First-principles data

Q: What does r²SCAN give for cubic Hf-Au-Zn compound HfAuZn₂ (space group Fm3̄m, #225)?
A: The near-Fermi-level density of states (DOS, window half-width ≈ 0.2 eV) is 0.503 states/eV per atom, the average Fermi velocity is 4.712 10⁵ m/s, the unscreened plasma energy averaged over polarisation directions is 4.847 eV and the ⟨ρλ⟩ (orientational average) is 11.95 10⁻¹⁶ Ω m².

Task: estimate the r²SCAN result for trigonal Lu-Zr-In compound LuZr₃In₂ (space group P3̄m1, #164) (in the unit cell of HfZr₃In₂).
Answer: near-Fermi-level density of states (DOS, window half-width ≈ 0.2 eV) 0.834 states/eV per atom